Calculated properties

Within HSE06, ordered MgS$_{0.5}$Se$_{0.5}$ (space group P$\bar{4}$m2, No. 115) (biaxially strained by +1.5% in the (100) plane, cell otherwise fixed) is found to have a calculated min. direct gap of 3.677 eV. BiCaClMg (space group R$\bar{3}$m, No. 166) was studied in vdW-DF3-opt1, where its calculated min. direct gap equals 1.434 eV.